At the BLYP level, Mg2LaCd3 in Amm2, orthorhombic (remark: doubtful: it includes the strain energy of another functional's geometry) shows an energy of mixing from MgLa2 and MgCd2 in the I4/mmm structure of -135.2 meV/atom.